Within r2SCAN, wurtzite-type GaN with magnesium substituted on 4.17% and niobium on 2.08% of the cation sites (stress-free, one quasi-random Ga45Mg2NbN48 cell, single domain) (remark: the same calculation in r2SCAN+rVV10 missed its lab check) is found to have a piezo coefficient d33 of 2.9 pm/V, a piezo coefficient d31 of -1.4 pm/V, a piezo coefficient d15 of -2.9 pm/V and an effective d33,f of a film clamped by its substrate, along c of 2.13 pm/V.
Within HSE06, wurtzite-type AlN with lithium substituted on 2.08% and hafnium on 4.17% of the cation sites (stress-free, one quasi-random Al45Hf2LiN48 cell, single domain) (remark: the same calculation in r2SCAN+rVV10 missed its lab check) is found to have a piezo coefficient d33 of 7.1 pm/V, a piezo coefficient d31 of -2.8 pm/V, a piezo coefficient d15 of -2.7 pm/V and an effective d33,f of a film clamped by its substrate, along c of 5.22 pm/V.
La-doped wurtzite Al0.67Sc0.33N with La on 16.7% of cation sites (stress-free, one quasi-random Al24Sc16La8N48 cell, single domain) was studied in r2SCAN+rVV10 (remark: this method missed its lab check), where its piezo coefficient d33 equals 22.0 pm/V, its piezo coefficient d31 equals -9.8 pm/V, its piezo coefficient d15 equals -7.3 pm/V and its effective d33,f of a film clamped by its substrate, along c equals 10.58 pm/V.
Pca2_1 HfO2:(La,Gd) with 3.12% La and 3.12% Gd on the cation sublattice and 1.56% charge-compensating V_O on the O sublattice (stress-free, one quasi-random Hf30LaGdO63 cell, single domain, axis 1 the long one and 3 along the polarization as counted from fluorite) was studied in r2SCAN+rVV10 (remark: not checked against measurements), where its piezo coefficient d33 equals -2.6 pm/V, its piezo coefficient d31 equals -2.0 pm/V, its piezo coefficient d32 equals -2.6 pm/V, its piezo coefficient d15 equals -2.4 pm/V, its piezo coefficient d24 equals 6.3 pm/V and its effective d33,f of a film clamped by its substrate, along c equals -4.06 pm/V.
the polar Pca2₁ phase of HfO2 with 6.25 cat.% Y and 6.25 cat.% Nb (stress-free, one quasi-random Hf28Y2Nb2O64 cell, single domain, axis 1 the long one and 3 along the polarization as counted from fluorite) was studied in PBEsol (remark: not checked against measurements), where its piezo coefficient d33 equals -2.1 pm/V, its piezo coefficient d31 equals -3.1 pm/V, its piezo coefficient d32 equals -1.9 pm/V, its piezo coefficient d15 equals -2.7 pm/V, its piezo coefficient d24 equals 8.4 pm/V and its effective d33,f of a film clamped by its substrate, along c equals -3.68 pm/V.
polar orthorhombic (Pca2_1) Hf0.5Zr0.5O2, Ca on 3.12% of cation sites, compensating O vacancies on 1.56% of O sites, uncompensated O vacancies on 3.12% of O sites (stress-free, one quasi-random Zr16Hf15CaO61 cell, single domain, axis 1 the long one and 3 along the polarization as counted from fluorite) was studied in PBEsol (remark: not checked against measurements), where its piezo coefficient d33 equals -2.1 pm/V, its piezo coefficient d31 equals -1.1 pm/V, its piezo coefficient d32 equals -2.4 pm/V, its piezo coefficient d15 equals -0.5 pm/V, its piezo coefficient d24 equals 9.8 pm/V and its effective d33,f of a film clamped by its substrate, along c equals -3.28 pm/V.
Within LDA, wurtzite-type AlN with indium substituted on 4.17% and lanthanum on 4.17% of the cation sites (stress-free, one quasi-random Al44In2La2N48 cell, single domain) (remark: the same calculation in r2SCAN+rVV10 missed its lab check) is found to have a piezo coefficient d33 of 6.6 pm/V, a piezo coefficient d31 of -2.9 pm/V, a piezo coefficient d15 of -4.7 pm/V and an effective d33,f of a film clamped by its substrate, along c of 4.70 pm/V.
wurtzite-type AlN with beryllium substituted on 12.5% and zirconium on 12.5% of the cation sites (stress-free, one quasi-random Al36Be6Zr6N48 cell, single domain) was studied in LDA (remark: the same calculation in r2SCAN+rVV10 missed its lab check; linear only in small strains; functionals disagree widely), where its piezo coefficient d33 equals 14.2 pm/V and its effective d33,f of a film clamped by its substrate, along c equals 9.00 pm/V.